Task: estimate the optB86b-vdW result for the (110) surface of LaYInGa [F-43m] (10.5 Å film) (remark: doubtful: it includes the strain energy of another functional's geometry).
Answer: surface energy γ 1.07 J/m^2

Q: What does SevenNet-l3i5 (machine-learned potential) give for the (110) surface of HfTi2AlN [Cmcm] (8.9 Å film)?
A: The surface energy γ is 1.50 J/m^2.

Q: What does r²SCAN+D3(BJ)-ATM give for the (10-10) surface of hexagonal Hf3RhPd2Al3 [P-62m, No. 189] (d_slab = 12.4 Å)?
A: The surface energy γ is 2.32 J/m^2.

Q: What does GAM give for the (10-11) surface of hexagonal CaMg6Zn6 [P6/mmm, No. 191] (d_slab = 8.4 Å) (remark: doubtful: it includes the strain energy of another functional's geometry)?
A: The surface energy γ is 1.06 J/m^2.

Task: estimate the GGA-PBEsol result for the (11-20) surface of rhombohedral Pb3CdS2Se2 [R-3m, No. 166] (d_slab = 8.3 Å).
Answer: surface energy γ 0.32 J/m^2

Q: What does r2SCAN meta-GGA give for the (110) surface of tetragonal VPtGa [I4mm, No. 107] (d_slab = 9.8 Å)?
A: The surface energy γ is 1.84 J/m^2.

Task: estimate the HSE06 hybrid DFT result for the (0001) surface of rhombohedral Au2CuZn4 [R-3m, No. 166] (d_slab = 13.6 Å) (remark: doubtful: it includes the strain energy of another functional's geometry).
Answer: surface energy γ 0.84 J/m^2

Task: estimate the BLYP result for the (110) surface of orthorhombic AgInHfS3 [Cmcm, No. 63] (d_slab = 3.5 Å) (remark: doubtful: it includes the strain energy of another functional's geometry).
Answer: surface energy γ 0.56 J/m^2